Simulation summary

compound	theory	remark	calculated E_gap (excl. tail states) [eV]
a-GeAsSbSe (atomic ratio Ge:As:Sb:Se = 10:11:18:61)	HSE	a learned potential made the glass	2.174
a-SbTe (atomic ratio Sb:Te = 17:83)	r2SCAN+D3	a learned potential made the glass	0.785
a-GeSbTe (atomic ratio Ge:Sb:Te = 24:24:52)	HSE	a learned potential made the glass	1.200
amorphous Sb24As5Te45.4S25.6	HSE	a learned potential made the glass	1.418
a-AsSe (atomic ratio As:Se = 26:74)	HSE	a learned potential made the glass	2.102
a-GeAsTe (atomic ratio Ge:As:Te = 33:6:61)	HSE	a learned potential made the glass	1.308
amorphous Sb20Ge17Te54.8S8.2	HSE	a learned potential made the glass	1.328
a-GeAsSeS (atomic ratio Ge:As:Se:S = 19:30:14.8:36.2)	HSE	a learned potential made the glass	2.315
a-SiTe₄	HSE	a learned potential made the glass	1.496
a-GeSiS (atomic ratio Ge:Si:S = 31:7:62)	HSE	a learned potential made the glass	2.848
amorphous As25Si15Se37.8Te22.2	HSE	a learned potential made the glass	1.878
a-SiAsSbTe (atomic ratio Si:As:Sb:Te = 12:7:10:71)	HSE	a learned potential made the glass	1.341